Computed values

Formula  Space group  Theory  E$_{form}$ [eV/atom]  experimental value
AuTeI  P2$_1$/c, No. 14  DFT-LDA  -0.1  -
inverse Heusler Fe$_2$CoGa  -  revPBE+D3  -0.2  -
Tl2SnS3  C2/m  revPBE  -0.4  -
alpha-thorium dicarbide  C2/c, No. 15  optB86b-vdW  -0.3  formation enthalpy -117 kJ/mol, or -0.404 eV/atom (α, monoclinic)